Formula & Symmetry & Theory & Formation energy per atom [eV/atom] \\
\hline
RhIrNb₂ & P4/mmm & r2SCAN-L & -0.5 \\